RPBE//rev-vdW-DF2 gives incoming H atom adsorbed on Mo(110) with 4.6 CN per nm² already on the surface (in-plane cell area 1.75 nm²) (remark: the same calculation in rev-vdW-DF2 missed its lab check on clean surfaces) a formation energy (against H2(g)) of -0.37 eV.